DFT results

[LDA] CoAuCu2Sn4 in P2/m: density of states within about 0.2 eV of the Fermi energy = 0.499 states/eV per atom
[r²SCAN+rVV10] FeS in P4/nmm: density of states within about 0.2 eV of the Fermi energy = 0.485 states/eV per atom, avg. Fermi velocity v_F = 3.364 10⁵ m/s
[PBEsol] LaAu in Cmcm: density of states within about 0.2 eV of the Fermi energy = 0.726 states/eV per atom, avg. Fermi velocity v_F = 4.386 10⁵ m/s
[LDA (VWN)] MoN in I4/mmm: density of states within about 0.2 eV of the Fermi energy = 0.466 states/eV per atom, avg. Fermi velocity v_F = 4.765 10⁵ m/s
[PBEsol] BaHgPb in C2/m, +4.5% biaxial strain in the (001) plane (remark: doubtful): density of states within about 0.2 eV of the Fermi energy = 0.285 states/eV per atom
[PBE] PbOS in P4/nmm: density of states within about 0.2 eV of the Fermi energy = 0.734 states/eV per atom
[PBEsol] body-centered tetragonal Sn in I4/mmm, I4/mmm starting geometry: density of states within about 0.2 eV of the Fermi energy = 0.534 states/eV per atom, energy relative to the β-Sn phase = 24.32 meV atom⁻¹
[r²SCAN] Fe4Ni in R-3m: density of states within about 0.2 eV of the Fermi energy = 0.631 states/eV per atom, spin polarization around the Fermi energy = -58.68 %, largest local spin magnetic moment μ_spin = 2.900 Bohr magnetons
[MS2] GaHg in P213: density of states within about 0.2 eV of the Fermi energy = 0.439 states/eV per atom
[r²SCAN] TiSi in Pm-3m, pressurized to 1.5 GPa: density of states within about 0.2 eV of the Fermi energy = 1.395 states/eV per atom, avg. Fermi velocity v_F = 2.644 10⁵ m/s
[LDA] B2 NiAl in Pm-3m: density of states within about 0.2 eV of the Fermi energy = 0.406 states/eV per atom, avg. Fermi velocity v_F = 7.319 10⁵ m/s
[revPBE] Si2CGe in R3m: density of states within about 0.2 eV of the Fermi energy = 0.205 states/eV per atom
[WC] Zr2VTiSe8, sheet (remark: doubtful): density of states within about 0.2 eV of the Fermi energy = 0.388 states/eV per atom
[r²SCAN] BaMoSb2 in I4/mmm (remark: doubtful): density of states within about 0.2 eV of the Fermi energy = 0.416 states/eV per atom
[WC] ZrWN2 in R-3m: density of states within about 0.2 eV of the Fermi energy = 0.455 states/eV per atom
[PBE] HfZrTi2Si4 in Pmmm: density of states within about 0.2 eV of the Fermi energy = 0.550 states/eV per atom
[r²SCAN] CuO in P42/mmc: density of states within about 0.2 eV of the Fermi energy = 0.550 states/eV per atom, avg. Fermi velocity v_F = 2.981 10⁵ m/s
[revPBE] IrPtSi2 in P21/m: density of states within about 0.2 eV of the Fermi energy = 0.135 states/eV per atom
[PBEsol] RuCu in Pm-3m: density of states within about 0.2 eV of the Fermi energy = 1.183 states/eV per atom, avg. Fermi velocity v_F = 3.936 10⁵ m/s, relative energy E_rel (reference: Cmmm structure) = 36.65 meV atom⁻¹
[AM05] TiCoNiSi6 in P3m1, -2% strain applied along the [1-100] axis (remark: doubtful: the average over energy may be far from the value at the Fermi level itself, and can even change the other way): density of states within about 0.2 eV of the Fermi energy = 0.246 states/eV per atom
[r²SCAN+rVV10] TiMg in P4/mmm: density of states within about 0.2 eV of the Fermi energy = 0.801 states/eV per atom, avg. Fermi velocity v_F = 3.818 10⁵ m/s, spin polarization around the Fermi energy = 7.57 %, largest local spin magnetic moment μ_spin = 0.869 Bohr magnetons
[PBE+SOC] Mn3Ir in P63/mmc, -2.25% axial strain along [1-100] at fixed cross-section: density of states within about 0.2 eV of the Fermi energy = 1.082 states/eV per atom
[PBE] Ti3VSi4 in Pmmm: density of states within about 0.2 eV of the Fermi energy = 0.649 states/eV per atom
[revPBE] FeTi2CSn in P4/mmm (remark: not the ground state): density of states within about 0.2 eV of the Fermi energy = 0.959 states/eV per atom, spin polarization around the Fermi energy = -3.88 %, largest local spin magnetic moment μ_spin = 2.147 Bohr magnetons